Computed values

Compound; Space group; Method; Remark; Highest phonon wavenumber at q = 0 (without LO–TO splitting) [cm-1]
cubic K2SnNbO6; Fm-3m; r2SCAN; without LO-TO splitting; 833